CaLaCd2Si2 (#44) by MACE-MPA-0 (machine-learned potential) (remark: doubtful: the cell and its end members may not have kept one structure) → alloy formation enthalpy from the P63/mmc parent compounds LaCdSi and CaCdSi 4.329 meV atom⁻¹